First-principles data

According to r2SCAN meta-GGA, CsRhS₂ (R3̄m) has a ΔE_hull of 17 meV/atom, a cohesive energy of 3.88 eV atom⁻¹ and a ρ of 5.55 g/cc.